Simulation summary

With HSE, we obtain for the (100) surface of Ni2AuIn [I-4m2] (7.6 Å film) an electronic DOS in a window of about ±0.2 eV centered on the Fermi energy of 0.455 states/eV per atom.
With MS-PBEl, we obtain for Ga₂AuSe₄ [P-42m] an electronic DOS in a window of about ±0.4 eV centered on the Fermi energy of 0.445 states/eV per atom.